Computed values

formula	symmetry	system	theory	remark	result
SrMgAgAl2	Imm2	V_Sr (q = 0), 25-atom cell, from the pure elements	r²SCAN	-	defect formation energy 3.26 eV
BaAgZn2 (11-20) surface	R3m	4.5 Å film	r²SCAN	-	E_surf 0.68 J/m^2
GeAs2Te4	R-3m	-	rev-vdW-DF2	-	calculated widest gap in the density of states around E_F 0.289 eV; calculated gap between the highest occupied and lowest unoccupied levels 0.289 eV
In2TeMoO8	Cmmm	-	HSE	doubtful: the cell's symmetry or starting geometry may have kept it from a lower structure	calculated E_gap 0.68 eV